{"compound": "V₂MoSi", "space_group": "P4₂/mmc, #131", "method": "rev-vdW-DF2", "near-Fermi-level density of states (DOS, window half-width ≈ 0.4 eV) [states/eV per atom]": 0.839}